DFT (r2SCAN) predicts that the (111) surface of indium gallium oxide In3GaO6 (No. 206) has a VBM depth below vacuum of 6.41 eV.
a learned potential, at 300 K with vibrations, on a structure that the potential relaxed and DFT didn't gives YAlTeO6 (P312) a volume at 300 K from a machine-learned potential including vibrational effects of 11.77 Å³ per atom.